Computed values

amorphous Ga-Zn oxide (Ga:Zn = 1:1), H atom (neighbours Ga at 1.69 Å (which has 2 O), Zn at 1.90 Å (3 O), Zn at 1.90 Å (4 O); nearest O at 2.47 and 2.55 Å) at an O vacancy holding one H (charge -1; as H on metal; the missing O was bonded to 2 Ga and 2 Zn; nearest metals Ga at 1.1 Å, Ga at 1.7 Å, Zn at 2.3 Å, Zn at 2.4 Å and Zn at 3.5 Å) | HSE06 on r2SCAN geometries (remark: such values missed their lab check, which had only other elements; a learned potential made the glass; metals trap two of the electrons) | quadrupole coupling C_Q of ²H 0.047 MHz | field-gradient asymmetry η 0.60
hydroxylated α-cristobalite SiO₂(101) with 4.9 single silanols per nm², reaction O-Co(C5H5)* + iPrOH → O-Co(OiPr)* + CpH (co-reactant's ligand exchange; following O-H* + CoCp2 → O-Co(C5H5)* + CpH; the grafted Co is bonded to one O and one OH of the surface), surface supercell of 1.63 nm² | transition-state theory on RPBE//r2SCAN+rVV10 (remark: r2SCAN+rVV10 missed its lab check on barriers; a second program differs on some of this step's energies; the reference surface isn't in its lowest form; the reference surface relaxed to a lower form) | log10 of the rate constant of crossing the barrier in s⁻¹ (from the adsorbed state, 100 °C) -5.5 | log10 of the rate constant of crossing the barrier in s⁻¹ (from the adsorbed state, 200 °C) -1.8 | log10 of the rate constant of crossing the barrier in s⁻¹ (from the adsorbed state, 300 °C) 0.6 | log10 of the rate constant of crossing the barrier in s⁻¹ (from the adsorbed state, 400 °C) 2.3
Mo (Im-3m), Ir on Mo's site at the ⟨100⟩ edge dislocation, Burgers vector ⟨100⟩, line along ⟨011⟩, glide plane (011), one defect per 8.9 Å of line | r2SCAN on PBEsol geometries (remark: this method missed its lab check in other metals) | binding energy to the dislocation (positive if they attract) 1.50 eV
gas-phase proton-transfer reaction SiH₂ClF + HF → SiH₂F₂ + HCl | transition-state theory with Eckart tunneling on PBE0-D3(BJ)//ωB97X-D3(BJ) (remark: the same calculation in ωB97M-V missed its lab check on rates) | log10 of the rate constant in cm³ molecule⁻¹ s⁻¹ (100 °C, high-pressure limit) -25.6 | log10 of the rate constant in cm³ molecule⁻¹ s⁻¹ (200 °C, high-pressure limit) -22.9 | log10 of the rate constant in cm³ molecule⁻¹ s⁻¹ (300 °C, high-pressure limit) -21.1 | log10 of the rate constant in cm³ molecule⁻¹ s⁻¹ (400 °C, high-pressure limit) -19.9
InGaZnO₄ (P2/m, no. 10), Li_Zn–Li_Zn pair, Ga and Zn ordered in rows, charge -1, spin 1/2, about Cs symmetry, nucleus: Ga with 4 O at 1.84 to 1.86 Å, 2.64 Å from the atom with the most spin | hybrid DFT (HSE06) | quadrupole coupling eQVzz/h of ⁶⁹Ga -12.0 MHz | field-gradient asymmetry η 0.82 | net spin on the atom (in its Voronoi cell) -0.003 electrons | net s spin on the atom (in its PAW sphere) -0.002 electrons | net p spin on the atom (in its PAW sphere) -0.004 electrons | net d spin on the atom (in its PAW sphere) 0.001 electrons
adsorbate-free Cu(100), C atom (bonded to 2 O and C) of intact adsorbed acetic acid, adsorbed at an areal density of 0.99/nm² | RPBE ΔSCF on r2SCAN+rVV10 geometries (remark: not checked against measurements) | core-level C 1s binding-energy shift (relative to C bonded to 2 O and C in gaseous AcOH, after adding the adsorbate-free surface's work function) -2.99 eV
F₂ on C-type (bixbyite) In₂O₃(111) after fluorination to 3.4 bridging F per square nanometre, intact molecule, surface coverage 0.56 nm^-2 | r2SCAN+rVV10 (remark: not checked against measurements; at best metastable, as a reacted form is lower in r2SCAN+rVV10) | adsorption energy (negative if bound) -0.46 eV
amorphous oxide with a metal composition of In:Ga:Zn = 2:1:3, O atom (bonded to 2 In and 2 Zn; 3.30 Å from the defect) at interstitial H (charge +1; as a hydroxyl; nearest metals Ga at 2.5 Å, In at 2.5 Å, Ga at 2.8 Å, Zn at 2.9 Å and In at 2.9 Å) | DFT (r2SCAN) (remark: not checked against measurements; a learned potential made the glass; without the cell's charged background, about 0.2 eV higher per unit of positive charge; with the core hole its sign may differ) | initial-state O 1s binding-energy shift (relative to its element's mean in the defect-free film) -0.04 eV | initial-state O 1s binding-energy shift (relative to the same atom without the defect) 0.41 eV
Si(100)-(2×1), with one H on each dimer atom, reaction Si-H* + VOCl3 → Si-VOCl2* + HCl (ligand exchange on a hydrogen-ended surface), 1.18 nm² cell | r2SCAN+rVV10 (remark: not checked against measurements; includes a rearrangement after desorption) | desorption energy of the gaseous product -0.20 eV
Ni₂Al₃ (P3̄m1, no. 164), Mg diffusion via vacancies, solute Mg substituted for Ni plus an Ni vacancy as the starting pair, whose minimum-energy configuration has Mg on the Al site, rich conditions bounded by the pure elements or by vacancies forming spontaneously, ignoring competing phases | optB86b-vdW on r2SCAN geometries (remark: the same calculation in r2SCAN missed its lab check; an upper bound; diffusion in real samples may be far faster) | activation energy of diffusion with equilibrium vacancies (Ni-rich) 3.75 eV | activation energy of diffusion with equilibrium vacancies (Al-rich) 2.21 eV
Ca-doped polar orthorhombic HfO₂ (Pca2₁) with Ca on 6.25% of cation sites and charge-compensating vacancies on 3.12% of O sites, (001) layer biaxially strained by +2%, one Hf₃₀Ca₂O₆₂ quasirandom cell, no configurational averaging | r2SCAN+rVV10 | mean polar displacement of the anions from their fluorite sites 0.247 Å
wurtzite GaN (P63mc), In on Ga's site next to Li on Ga's site, charge -2, atom: Li with 4 N at 2.00 to 2.04 Å, part of the defect | r2SCAN ΔSCF (remark: such values missed their lab check, which had only other elements) | core-level Li 1s binding-energy shift (relative to Li on Ga's site at charge -2) -0.05 eV | initial-state part of the Li 1s shift (relative to Li on Ga's site at charge -2) -0.02 eV | final-state (screening) part of the Li 1s shift (relative to Li on Ga's site at charge -2) -0.03 eV
intermediate of the aqueous SiH₂(GeH₃)-GeH₃ + HF₂⁻ reaction (Si–Ge cleavage, SiGe cluster model), 1 further explicit water, etchant at 1 mol/L, associative path; at this point: adduct | B3LYP-D4/C-PCM | Si-Ge distance (bond to the leaving group) 2.540 Å | Si-F distance (new bond) 1.862 Å | angle between the new bond and the bond to the leaving group 177 degrees
amorphous In-Ga-O with In:Ga = 1:5, quenched sample no. 6, free of defects | LAK ΔSCF on r2SCAN geometries (remark: such values missed their lab check; a learned potential made the glass) | change in the mean binding-energy difference O 1s less In 3d (relative to crystalline In2O3) 0.21 eV | change in the mean binding-energy difference O 1s less Ga 2p (relative to crystalline β-Ga2O3) -0.09 eV
Si₂N₂O (Cmc2₁, no. 36), Cu_Si center, total magnetic moment 2 μB for q = -1 and 1 μB for q = -2 | DFT (r2SCAN) (remark: such values missed their lab check) | emission width at 0 K (electron capture at charge -1) 0.54 eV | emission width at 0 K (hole capture at charge -2) 0.52 eV
amorphous In-Ga-Zn oxide (In:Ga:Zn = 4:2:3), hydroxyl's O at interstitial H (charge +1) | r2SCAN with half a core hole (remark: such values missed their lab check; a learned potential made the glass; some sites aren't minima in HSE06; some sites include a lasting rearrangement of the glass) | centroid of the O K-edge absorption (over 528 to 548 eV, with 1 eV broadening, calibrated to ZnO's measured peak, mean over 24 sites) 540.00 eV | centroid of the O K-edge absorption (over 528 to 548 eV, with 1 eV broadening, calibrated to ZnO's measured peak, lowest of 24 sites) 539.55 eV | centroid of the O K-edge absorption (over 528 to 548 eV, with 1 eV broadening, calibrated to ZnO's measured peak, highest of 24 sites) 540.37 eV | scatter (1σ) of the centroid of the O K-edge absorption (over 24 sites) 0.21 eV | centroid of the O K-edge absorption (over 528 to 548 eV, with 1 eV broadening, calibrated to ZnO's measured peak, mean over the 6 sites where it's bonded to 2 In and 1 Zn) 540.08 eV